Calculated properties

formula & symmetry & case & functional & remark & maximum zone-center phonon frequency (no LO-TO splitting) [cm⁻¹] \\
\hline
Pt4Pb & I4/m & - & HSE12s & without LO-TO splitting & 150 \\
Ta2Mo & Cmcm & - & EAM (force field) & without LO-TO splitting & 219 \\
Ga5N4Sb & Cm & - & DFT (r2SCAN) & without LO-TO splitting & 609 \\
ZrSnS2Te2 & P3m1 & +1.5% uniaxial strain along [11-20], other dimensions held & r²SCAN+D3(BJ) & without LO-TO splitting & 298 \\
Hf3Bi & Pm-3n & - & PET-OMAD-S (machine-learned potential) & without LO-TO splitting & 193 \\
In3GaAs4 & P-4m2 & +1.5% biaxial strain in the (110) plane & PET-OMAD-S (machine-learned potential) & without LO-TO splitting & 234 \\
SrZrP2O8 & P-3 & - & SevenNet-l3i5 (machine-learned potential) & without LO-TO splitting & 1141 \\
ZrAgAl & P-6m2 & -0.75% uniaxial strain along [0001] & MACE-MPA-0 (machine-learned potential) & without LO-TO splitting & 285 \\